DFT results

amorphous HfO2 with 6.7 OH per nm², Si atom (in SiH3; bonded to 3 H, and to O of the surface) of reacted SiH3Cl (split into SiH3 (on O) and Cl (on Hf)), coverage 0.84 per nm²; HSE06 ΔSCF on r2SCAN+rVV10 geometries (remark: its lab check passed, but had no case like this; one small patch, and a learned potential made the glass; other products may be lower); binding energy Eb of the silicon 2p3/2 level with respect to the vacuum level of the surface without adsorbates (calibrated to one measured line) 105.90 eV